Computed values

| crystal | space group | system | theory | remark | result |
|---|---|---|---|---|---|
| reaction 7/2 W(s) + SiH(CH3)3(g) → 1/2 WSi2(s) + 3 WC(s) + 5 H2(g) | - | - | r²SCAN+rVV10//rev-vdW-DF2 | not checked against measurements | reaction energy without zero-point or thermal corrections 0.85 eV; reaction free energy at 200 °C with each gas at 1 bar -1.90 eV; reaction free energy at 300 °C with each gas at 1 bar -2.29 eV; reaction free energy at 400 °C with each gas at 1 bar -2.68 eV |
| first TS, Si-Si cleavage of Si(SiH3)(OH)2-SiH3 (Si cluster) by OH⁻, aq. | - | 4 further explicit waters, etchant at 1 mol/L, associative path; at this point: Si-O forms | B3LYP-D4/C-PCM | - | distance between the central Si and the leaving Si 2.347 angstrom; absolute value of the imaginary frequency 102 cm⁻¹; length of the partially formed Si-O bond 2.370 angstrom; ∠(forming bond, bond to LG) 79 deg |
| hydroxylated α-cristobalite SiO2(101) (single silanols, 4.9 OH/nm²) | - | reaction O-AlEt2* + H2 → O-AlHEt* + C2H6 (co-reactant's ligand exchange; following O-H* + AlEt3 → O-AlEt2* + C2H6; the grafted Al is bonded to one O and one OH of the surface), 1.63 nm² surface cell | HSE06-D3(BJ)//r²SCAN+rVV10 | - | vacuum-aligned lowest empty level of the slab after reaction and purge of any gaseous product -1.47 eV |
| monoclinic hafnium dioxide | - | pair made of a Ba-for-Hf substitution and a Sn-for-Hf substitution (Ba_Hf–Sn_Hf), charge -1, spin 1/2, about C1 symmetry, nucleus: O with 1 O at 2.04 Å and 3 Hf at 2.11 to 2.23 Å, with the most spin | r²SCAN on HSE06 geometries | - | ¹⁷O quadrupole coupling constant -7.09 MHz; net unpaired spin inside the atomic Voronoi polyhedron 0.518 electrons |
| the reaction IrCp(CO)2* + O* → IrCp(CO)* + CO2* on Ir(111) precovered with 7.4 O per nm² | - | 1.61 nm² cell | rev-vdW-DF2 | this method missed its lab check on clean surfaces' barriers; the barrier may be far too high, as the path may not begin at the reactant's lowest pose; it binds differently on the clean surface; the clean surface's cell may differ in width; the clean surface's value is doubtful | ETS(covered) − ETS(clean), both relative to the gas phase 2.19 eV |
| zinc-blende gallium monoarsenide | - | Os-for-Ga substitution (Os_Ga), total magnetic moment 0 μB for q = +1 and 1 μB for q = 0 | HISS + one-dimensional multiphonon theory with HSE06 coupling | from an extrapolated curve; other routes probably dominate; such values missed their lab check badly, and real capture can be far faster | direct NMP electron capture cross section, 300 K, charge state +1 2.5e-24 cm² |
| 4-atom Fe cluster on CH3-terminated Si(111), with one CH3 per top-layer Si atom | - | prior to any reaction with the substrate | r²SCAN+rVV10 | this method missed its lab check; may include a change of the surface itself; an atom lies within the surface; the lowest form lies wholly beneath the top layer; the two forms lie at unlike depths, so it's no preference of shape; the flat form isn't level | energy change on going from the flat-lying to the heaped or upright form 2.97 eV |
| diamond-cubic Ge | Fd-3m | Tc on Ge's site, net spin 1 μB at charge 0 and 0 μB at charge -1 | HISS | - | configuration coordinate displacement ΔQ for the 0/-1 transition 0.99 amu^½ Å; max. atomic displacement, 0/-1 0.04 angstrom |
| wurtzite aluminium nitride | - | pair made of a Ca-for-Al substitution and a Sc-for-Al substitution (Ca_Al–Sc_Al), charge 0, spin 1/2, about C1 symmetry, nucleus: Ca with 4 N at 2.18 to 2.23 Å, part of the defect, 2.23 Å from the atom with the most spin | PBEsol on HSE06 geometries | the isotropic part lacks core polarization | ⁴³Ca Fermi contact coupling 6.78 MHz; anisotropic ⁴³Ca hyperfine constant b (A∥ = a + 2b) -8.48 MHz |
| MoBr4(a) → MoBr3(a) + Br(a) on the Mo(110) surface with a preadsorbed aluminum density of 14.3 atoms/nm² | - | 1.12 nm² surface supercell | harmonic transition-state theory on rev-vdW-DF2 | this method missed its lab check on clean surfaces' barriers; it may split as it lands; may be too fast, as any rise to the separated fragments isn't counted | log10 of the forward rate constant in s⁻¹ at 200 °C 10.6; log10 of the forward rate constant in s⁻¹ at 300 °C 11.0; log10 of the forward rate constant in s⁻¹ at 400 °C 11.2 |
| Pt | Fm-3m | S on Pt's site at the intrinsic stacking fault on (111) | RPBE on r²SCAN geometries | not checked against measurements; a lower structure may be missing | segregation energy at the site closest to the fault plane (negative = bound) -0.217 eV |
| vapor-phase ligand metathesis of Mo(CH2CHCH2)4 with Al(CH3)3 giving Mo(CH2CHCH2)3(CH3) and Al(CH2CHCH2)(CH3)2 | - | - | transition-state theory with Eckart tunneling on PBE0-D3(BJ)//ωB97X-D3(BJ) | not checked against measurements; part of the path wasn't followed, so the barrier may be higher | log₁₀[k∞(100 °C)/(cm³ molec⁻¹ s⁻¹)] -25.2; log₁₀[k∞(200 °C)/(cm³ molec⁻¹ s⁻¹)] -22.9; log₁₀[k∞(300 °C)/(cm³ molec⁻¹ s⁻¹)] -21.4; log₁₀[k∞(400 °C)/(cm³ molec⁻¹ s⁻¹)] -20.3 |
| amorphous indium zinc oxide with an atomic In:Zn ratio of 1:3 | - | O atom (neighbours Zn at 1.87 Å (which has 3 O), Zn at 2.02 Å (4 O), Zn at 2.08 Å (4 O), In at 2.26 Å (5 O); 1.49 Å from the defect) at an O vacancy (charge +2; the missing O was bonded to 1 In and 3 Zn; nearest metals Zn at 2.1 Å, Zn at 2.1 Å, In at 2.5 Å, Zn at 2.8 Å and In at 3.3 Å) | r²SCAN ΔSCF | not checked against measurements; a learned potential made the glass; without the cell's charged background, about 0.2 eV higher per unit of positive charge | XPS chemical shift ΔEb of the O 1s level relative to its mean in the defect-free film 1.05 eV |
| TiC (titanium(IV) carbide) | Fm-3m, No. 225 | interstitial O (O_i), minimum-energy configuration, O_C plus kicked-out C, O coordination 6 Ti + 1 C, off-lattice host C | r2SCAN | - | energy quantum of the softest of the three localised oxygen vibrations with the host held fixed 49 meV; O vibrational energy ħω (middle of three modes, frozen host lattice) 49 meV; highest O vibrational frequency ħω in the rigid-lattice approximation 56 meV |
| pristine anatase TiO2(101) | - | ordered monolayer of the thiol C11H25NS (R-SH → RS* + H*, R = 11-aminoundecyl, H* on a surface anion), molecular coverage 3.45 nm⁻², 2 per periodic cell | rev-vdW-DF2 | this kind of calculation missed its lab check; such tilts were far too large; protons moved, so the layer isn't quite the equation's product | average cant angle of the tails, measured from the surface normal 51 deg |
| B diffusion along the coincidence interface of Cu(111) with N-terminated TiN(111) | - | matched at 4:3 surface cells, rotated by 30°, TiN strained by -2.4% and -2.4% | PBEsol | the same calculation in r2SCAN missed its lab check; an idealized interface | energy of the segregated solute minus that at its most stable site in bulk Cu -1.49 eV |